| compound | space group | system | method | result |
|---|---|---|---|---|
| cubic Ta | Im-3m | (311) slab, 5.4 Å slab | r²SCAN | DOS near E_F (about ±0.2 eV) 1.345 states/eV per atom |
| orthorhombic SrNi₂ZnF₈ | Cmmm | (100) slab, 10.2 Å slab | HSEsol | magnetic moment per atom 0.3 μB/atom |